DFT results

HSE06//r²SCAN+rVV10 gives the reaction O(surface) + Br2(g) → 2 Br(surface) + 1/2 O2(g) on initially bare Y₂O₃(111) slab in the bixbyite structure with 4.6 O/nm² removed and 2 Br added in place of each (cell area 1.94 nm²) (remark: not checked against measurements; a rebuilt layer, which a real surface needn't reach) a mean reaction energy between zero coverage and this coverage of -0.72 eV. r²SCAN+rVV10 predicts that the reaction O(g) → O(surface) on gold (111) surface, bare before adsorption, with 6.9 × 10¹⁴ O atoms/cm² adsorbed (cell area 0.87 nm²) (remark: this method missed its lab check; a rebuilt layer, which a real surface needn't reach) has a mean reaction energy between zero coverage and this coverage of -3.03 eV. RPBE//r²SCAN+rVV10 gives the reaction HBr(g) → Br(surface) + 1/2 H2(g) on palladium (111) surface, bare before adsorption, with 5.1 × 10¹⁴ Br atoms/cm² adsorbed (cell area 0.79 nm²) (remark: r2SCAN+rVV10 missed its lab check; its electronic state is in doubt; r2SCAN+rVV10's magnetism here may be an artefact) a mean reaction energy between zero coverage and this coverage of -0.74 eV. RPBE//r²SCAN+rVV10 predicts that the reaction I(g) → I(surface) on silicon (111) surface, initially bare with a (2×2) adatom and rest-atom structure, with 5.2 × 10¹⁴ I atoms/cm² adsorbed (cell area 1.53 nm²) (remark: r2SCAN+rVV10 missed its lab check on metals; a rebuilt layer, which a real surface needn't reach) has a mean reaction energy between zero coverage and this coverage of -2.40 eV. RPBE//r²SCAN+rVV10 gives the reaction O(surface) + H2S(g) → S(surface) + H2O(g) on initially bare α-Al2O3(1-102), after replacing 1.6 O per nm² by S (cell area 1.22 nm²) (remark: not checked against measurements) a mean reaction energy between zero coverage and this coverage of 0.62 eV and a mean ΔE_rxn from 0.8 nm⁻² up to this coverage of 0.64 eV. rev-vdW-DF2//r²SCAN+rVV10 gives the reaction HCl(g) → HCl(surface, split or whole) on bare SrO-terminated tetragonal SrTiO₃(001) after adsorption of 14.9 HCl per nm² (cell area 1.21 nm²) (remark: not checked against measurements; a lower structure may exist; a rebuilt layer, which a real surface needn't reach) a mean reaction energy between zero coverage and this coverage of -1.37 eV and a mean ΔE_rxn from 9.9 nm⁻² up to this coverage of -0.90 eV. r²SCAN+rVV10 predicts that the reaction O(g) → O(surface) on initially bare ZrN(100), after adsorbing 7.2 O per nm² (0.84 nm² cell) (remark: not checked against measurements; a rebuilt layer, which a real surface needn't reach; the slab may be too thin) has a mean reaction energy between zero coverage and this coverage of -7.20 eV. HSE06//r²SCAN+rVV10 gives the reaction HCl(g) → HCl(surface, split or whole) on GaN(0001), with OH on three in four of the top Ga atoms and H2O on the rest, after adsorbing 3.8 HCl per nm² (1.05 nm² cell) (remark: not checked against measurements; a rebuilt layer, which a real surface needn't reach; the polar slab has an unscreened field; the starting surface has a lower form) a mean reaction energy between zero coverage and this coverage of -1.49 eV and a mean ΔE_rxn from 1.9 nm⁻² up to this coverage of -1.18 eV. r²SCAN+rVV10 predicts that the reaction HCl(g) → Cl(surface) + 1/2 H2(g) on tantalum (110) surface, bare before adsorption, with 1.1 × 10¹⁴ Cl atoms/cm² adsorbed (cell area 0.92 nm²) (remark: this method missed its lab check) has a mean reaction energy between zero coverage and this coverage of -2.77 eV. r²SCAN+rVV10 gives the reaction S(g) → S(surface) on rearranged form of bare C54-TiSi₂(001), after adsorbing 15.3 S per nm² (cell area 1.57 nm²) (remark: not checked against measurements; a rebuilt layer, which a real surface needn't reach) a mean reaction energy between zero coverage and this coverage of -4.51 eV. r²SCAN+rVV10 predicts that the reaction 1/2 Cl2(g) → Cl(surface) on initially bare Rh(100), after adsorbing 0.9 Cl per nm² (1.15 nm² cell) (remark: this method missed its lab check; its electronic state is in doubt) has a mean reaction energy between zero coverage and this coverage of -2.75 eV. r²SCAN+rVV10 gives the reaction HBr(g) → HBr(surface, split or whole) on rutile-type GeO₂(110) slab with 0.9 HBr per nm² adsorbed on its originally bare surface (cell area 1.07 nm²) (remark: not checked against measurements; sensitive to the slab's thickness) a mean reaction energy between zero coverage and this coverage of -1.91 eV. RPBE//r²SCAN+rVV10 predicts that the reaction O(surface) + H2S(g) → S(surface) + H2O(g) on initially bare α-quartz SiO2(0001), closed by siloxane bridges, after replacing 4.9 O per nm² by S (cell area 1.44 nm²) (remark: not checked against measurements) has a mean reaction energy between zero coverage and this coverage of 1.00 eV and a mean ΔE_rxn from 3.5 nm⁻² up to this coverage of 1.14 eV. HSE06//r²SCAN+rVV10 gives the reaction HI(g) → I(surface) + 1/2 H2(g) on bare buckled-dimer Ge(100), p(2×2) cell, following iodine adsorption to 4.7 × 10¹⁴ cm⁻² (cell area 1.28 nm²) (remark: r2SCAN+rVV10 missed its lab check on metals) a mean reaction energy between zero coverage and this coverage of -1.33 eV. r²SCAN+rVV10 gives the reaction 1/2 Br2(g) → Br(surface) on initially clean InP(110) after adsorption of 1.4 Br atoms per nm² (cell area 1.47 nm²) (remark: this method missed its lab check on metals) a mean reaction energy between zero coverage and this coverage of -1.47 eV. RPBE//r²SCAN+rVV10 predicts that the reaction 1/2 O2(g) → O(surface) on O-covered buckled-dimer Si₀.₅Ge₀.₅(100)-p(2×2) (9.8 O per nm², starting from the bare surface) (cell area 1.23 nm²) (remark: r2SCAN+rVV10 missed its lab check on metals; a rebuilt layer, which a real surface needn't reach; one random arrangement of the alloy) has a mean reaction energy between zero coverage and this coverage of -3.56 eV and a mean ΔE_rxn from 6.5 nm⁻² up to this coverage of -3.46 eV.